Cl2 Cs1 I1 (R-3m, no. 166), (11-20) face, 15.0 Å thick by PBE+D3(BJ) → ionization potential 5.65 eV
Zn3CdO4 (Pm-3m) by PBE (remark: doubtful: the cell and its end members may not have kept one structure) → energy of mixing from CdO and ZnO in the Fm-3m structure 84.98 meV/atom